First-principles data

formula; symmetry; case; method; remark; result
amorphous HfO2/amorphous In3GaZn2O8 heterostructure; -; mean line of the regular O atoms inside the amorphous HfO2 in a stack; PBEsol ΔSCF on HSE06 geometries; "one small model of the interface; includes this model's interface dipole"; core-level O 1s binding energy (from the valence band maximum of amorphous In3GaZn2O8, calibrated to one measured line) 528.92 eV
CH3NH/Al3Ti(110) (Al-terminated); -; -; rev-vdW-DF2; -; "shortest bond from adsorbate N to surface Al 1.99 Å; C-H bond length within the adsorbate 1.10 Å; C-N bond length within the adsorbate 1.49 Å; N-H bond length within the adsorbate 1.03 Å"
GaAs; F-43m; interstitial Li at the intrinsic stacking fault on (111), charge +1, relative to its lowest site in the bulk on the polar fault's lower-energy side; HSE06 on r²SCAN geometries (VASP); "not checked against measurements; a relaxation didn't converge; uncertain by about 0.005 eV from the potential step across the fault"; site energy (1.6 Å from the fault's middle towards the cation face, beside 3 As and 3 Ga) -0.020 eV
gaseous ZrCl3(NEtMe); -; name: trichloro(ethylmethylamido)zirconium; ωB97M-V//ωB97X-D3(BJ); not checked against measurements; "vertical ionization energy 9.13 eV; adiabatic ionization energy 8.45 eV; vertical electron affinity 0.45 eV; adiabatic electron affinity 1.10 eV; anion vertical detachment energy 1.63 eV"
chlorinated rutile TiO2(110), with 2.6 terminal Cl and 2.6 bridging Cl per nm²; -; etch step *TiCl2 + *O + HF(g) + H2O(g) → *TiCl2-F + *O-H + H2O(g) (HF splitting its H-F bond over TiCl2 and O, with H2O as the proton's relay), at a site where one Ti atom starts bonded to O at 1.83, O at 1.84, O at 1.96, O at 2.01, Cl at 2.47, Cl at 2.50 Å, 1.15 nm² cell; HSE06-D3(BJ)//r²SCAN+rVV10; "not checked against measurements; a barrierless path may exist; a higher saddle may lie on the way; includes the strain of a crowded layer; sensitive to the slab's thickness; the barrier may be largely the molecule's release from another site; the saddle covers only a later part of the step"; "activation barrier (from the adsorbed state) 1.15 eV; transition-state energy (relative to the separated reactants) -0.97 eV"
gaseous Nb(OMe)2; -; name: dimethoxoniobium; binary-encounter-Bethe (BEB) theory on Hartree-Fock orbitals with an ωB97M-V threshold; "not checked against measurements; Hartree-Fock's electronic state may differ from DFT's"; "electron-impact ionization rate coefficient (Maxwellian electrons, kT = 2 eV) 1e-15 m³/s; electron-impact ionization rate coefficient (Maxwellian electrons, kT = 3 eV) 5.1e-15 m³/s; electron-impact ionization rate coefficient (Maxwellian electrons, kT = 5 eV) 2.4e-14 m³/s; electron-impact ionization rate coefficient (Maxwellian electrons, kT = 10 eV) 1e-13 m³/s"
isolated Zn atom dissolved in low-density a-SiO2; -; charge +2, mean over cells' lowest sites; r2SCAN; the glass is a bond-switching model; "Bader charge of Zn 1.42 e; net spin moment 0 μB"
an adlayer of Cp on Si-terminated C54-TiSi2(111); -; 1.82 nm² cell; rev-vdW-DF2; not checked against measurements; mean formation energy per adsorbate (5.0 per nm², against CH4(g) and H2(g)) 5.98 eV
Cu; Fm-3m; cleavage through a sheet of Sc on Cu sites in the (111) plane, 4.52 Sc per nm² or 1 per 4 primitive cells of the plane, neutral cell, cut between atomic planes 2.06 Å apart; RPBE on rescaled r²SCAN geometries; the same calculation in r2SCAN missed its lab check; "change in the relaxed work of separation per Sc atom (its segregation energy from the crystal to the new surface, negative if it embrittles) -0.48 eV; relative change in the relaxed work of separation (from the pure crystal's) -14.9 %"
the hcp Ru(0001) / 45.6 O atoms per nm² / hcp Ru(0001) junction; -; listed from the bottom up, close-packed rows parallel; PBEsol + Landauer transport; "the same calculation in r2SCAN missed its lab check on sharp joins of pure metals; an idealized interface; its magnetic state is unsure; a lower structure may exist"; "specific resistance of one spin channel alone (spin up) 6.05 fΩ m²; specific resistance of one spin channel alone (spin down) 6.05 fΩ m²"
amorphous ternary oxide containing indium and gallium in a mole ratio of 1 to 1; -; "O atom (bonded to 1 In and 2 Ga; 2.62 Å from the defect) at interstitial H (charge -1; as H on metal; nearest metals Ga at 1.7 Å, In at 2.0 Å, Ga at 3.3 Å, In at 3.3 Å and In at 3.4 Å)"; r2SCAN; "not checked against measurements; a learned potential made the glass; usually not the lowest form at this charge; without the cell's charged background, about 0.2 eV higher per unit of positive charge; with the core hole its sign may differ"; "initial-state O 1s binding-energy shift (relative to its element's mean in the defect-free film) 0.13 eV; initial-state O 1s binding-energy shift (relative to the same atom without the defect) -0.29 eV"
gas-phase dissociative ionization e⁻ + SnMe2(iPr) → SnMe(iPr) + CH3⁺ + 2 e⁻; -; -; B2GP-PLYP-D3(BJ)//ωB97X-D3(BJ); not checked against measurements; thermochemical threshold energy at 0 K 11.42 eV
wz-Zn0.67Mg0.33O with a cation-site Ca concentration of 8.33%; -; stress-free, one quasi-random Zn28Mg16Ca4O48 cell, single domain; HSE06; not checked against measurements; "elastic constant C11 195 GPa; elastic constant C12 110 GPa; elastic constant C13 98 GPa; elastic constant C33 168 GPa; elastic constant C44 46 GPa"
gas-phase dissociative electron attachment e⁻ + MeSH → CH2SH⁻ + H; -; parent molecule: methanethiol; CCSD(T)//ωB97X-D3(BJ); not checked against measurements; thermochemical threshold energy at 0 K 3.47 eV
gaseous NCl3⁻; -; doublet, much stretched, anion of: nitrogen trichloride; ωB97X-D3(BJ); -; "harmonic wavenumber (mode 1 of 6 in ascending order) 86 cm-1; harmonic wavenumber (mode 2 of 6 in ascending order) 105 cm-1; harmonic wavenumber (mode 3 of 6 in ascending order) 164 cm-1; harmonic wavenumber (mode 4 of 6 in ascending order) 325 cm-1; harmonic wavenumber (mode 5 of 6 in ascending order) 659 cm-1; harmonic wavenumber (mode 6 of 6 in ascending order) 713 cm-1"
F_O in amorphous In-Ga-Zn-O (In:Ga:Zn = 2:1:3); -; Fermi level at the conduction band minimum, against ½F2 and ½O2; r2SCAN; "a learned potential made the glass; not checked against measurements"; standard deviation over sites of the formation energy (charge +1) 0.43 eV
the transition state of the gas-phase protolysis AlH(CH3)2 + CH3OH → Al(CH3O)(CH3)2 + H2; -; singlet path; ωB97X-D3(BJ); -; "H-H distance (forming bond) 1.06 Å; H-H Mayer bond order (forming bond) 0.42"
SiC; P6_3mc; P on C's site at the single Shockley stacking fault (3,1) on (0001), 4H polytype, Zhdanov numbers counted towards the Si face, charge +1; PBEsol on rescaled r²SCAN geometries (VASP); "not checked against measurements; uncertain by about 0.005 eV from the potential step across the fault"; "segregation energy (on the site nearest the fault plane, negative if bound, from the bulk's cubic site, from the side of the polar fault on which the guest's energy is lower) 0.096 eV; segregation energy (on the lowest site near the fault, negative if bound, from the bulk's cubic site, from the side of the polar fault on which the guest's energy is lower) 0.014 eV"
a-Al2O3 with a surface OH coverage of 7.2 per nm²; -; reaction SiMe3(NEt2) → SiMe3* + NEt2* (SiMe3(NEt2) = (diethylamino)trimethylsilane), 1.11 nm² cell, gas at 10 Pa; transition-state theory on optB88-vdW//r²SCAN+rVV10; "r2SCAN+rVV10 missed its lab check on sticking probabilities; one patch of a glass that a learned potential made; the slab has a lower form; with estimated vibrations"; log10 of the rate constant of the reaction from the adsorbed state in s⁻¹ (250 °C) -5.0
clean Ir(111) surface; -; C atom (bonded to 2 F, and to 2 Ir of the surface) of intact adsorbed CF2, coverage 0.98 per nm²; r²SCAN on r²SCAN+rVV10 geometries; -; "Bader charge of C (ground state) 1.01 e; Bader charge of C (with the core hole, counting its charge) 0.32 e; adsorbate's gain of Bader electrons with the core hole (which overstates the charge transfer) 1.09"
clean (100) surface of TiN; -; "F atom (in C4F6; bonded to C; F-C 1.30 Å; one of 2 alike) of reacted octafluorocyclobutane (split into C4F6 (on Ti) and 2 × F (on Ti)), coverage 0.86 per nm²"; RPBE ΔSCF on r²SCAN+rVV10 geometries; "its lab check passed, but had no case like this; other products may be lower; a charge-transfer final state, so the main line may lie higher"; core-level F 1s binding energy (from the Fermi level, calibrated to one measured line) 689.04 eV
SiCH3 adsorbed on tetragonal MoSi2(110) with mixed Mo/Si termination; -; -; rev-vdW-DF2; this method missed its lab check; formation energy (against CH4(g), SiH4(g) and H2(g)) -0.56 eV
B-Ta2O5; C2/c; Al dopant on a Ta site, with the pure elements as reservoirs; r²SCAN with HSE06 band edges; not checked against measurements; "formation energy with Fermi level in mid gap 2.82 eV; most stable charge with Fermi level in mid gap -2 e"
a-InGaZnO4 containing one V_O (cooling rate = 270 K/ps); -; 168-atom sample no. 1; DD-PBE0 + transition-state theory with r²SCAN prefactors; "a learned potential made the glass; not checked against measurements; the highest saddle's energy is only estimated; corrected for the glass's own relaxation"; "log10 of the defect's diffusivity in cm²/s (charge +2, at 100 °C) -23.1; log10 of the defect's diffusivity in cm²/s (charge +2, at 200 °C) -18.2; log10 of the defect's diffusivity in cm²/s (charge +2, at 300 °C) -15.0; log10 of the defect's diffusivity in cm²/s (charge +2, at 400 °C) -12.8"